Computed values

| Compound | Space group | Case | Theory | Remark | (+3/+2) thermodynamic transition level above the valence band edge [eV] | (+3/+2) thermodynamic transition level below the conduction band edge [eV] | (+2/+1) thermodynamic transition level above the valence band edge [eV] | (+2/+1) thermodynamic transition level below the conduction band edge [eV] |
|---|---|---|---|---|---|---|---|---|
| wurtzite GaN | P63mc | interstitial Fe | HSE06 | further charges may be stable | 0.19 | 3.01 | 1.94 | 1.26 |